Simulation summary

formula & system & method & remark & optical level for charge -1 to 0, above the valence-band maximum of monoclinic HfO2 [eV] & ionic relaxation energy in charge state 0 after a vertical transition from charge state -1 [eV] & mass-weighted displacement ΔQ between charge states 0 and -1 [amu^½ Å] \\
\hline
V_O near the m-HfO2(001)/a-SiO2 interface & a-SiO2 side, 3.4 Å from interface 1, site with 2 Si nearest neighbors & HSE06 hybrid DFT & one site in one model; one charge is only metastable; this method missed its lab check; includes rebonding & 3.94 & 1.98 & 7.7 \\